Simulation summary

Calculations on a Ga atom (with a share of the trapped electrons; neighbours O at 1.86, 1.90 and 1.98 Å; nearest metal In at 2.62 Å; 3.84 Å from the defect) at interstitial H (charge -1; as a hydroxyl; nearest metals Zn at 2.4 Å, Zn at 2.5 Å, In at 2.6 Å, In at 2.6 Å and In at 2.7 Å) in amorphous In-Ga-Zn-O (In:Ga:Zn = 2:1:3) with HSE06 on r2SCAN geometries (remark: such values missed their lab check; a learned potential made the glass; metals trap two of the electrons, and in HSE06 such forms are almost never as stable as charge +1; includes a lasting rearrangement of the glass) yield a C_Q(⁷¹Ga) of 28.0 MHz and an EFG tensor asymmetry of 0.22.